Hf8C4N (R-3m), Bi substituting for Hf (3-fold site), 1 in 16 by r2SCAN+SOC -> density of states within about 0.4 eV of the Fermi level 0.394 states/eV per atom
ScMnFe4 (#216), neutral scandium-on-iron antisite defect, calculated in a cell of 24 atoms by LDA -> density of states within about 0.4 eV of the Fermi level 1.291 states/eV per atom, spin polarisation near the Fermi level 12.45 %, net spin moment of the cell 35.18 μB, largest spin moment on one atom 3.217 μB